Simulation summary

Compound & Case & Functional & Cl 3p component of the MO hosting the attached electron after dissociation of the anion [%] & C 2p component of the MO hosting the attached electron after dissociation of the anion [%] & O 2p component of the MO hosting the attached electron after dissociation of the anion [%] & Root-mean-square radius of the orbital occupied by the excess electron in the dissociated anion [angstrom] \\
\hline
gaseous BCl3(OMe2) & name: trichloro(dimethyl ether)boron & ωB97M-V//ωB97X-D3(BJ) & 62 & 23 & 12 & 2.6 \\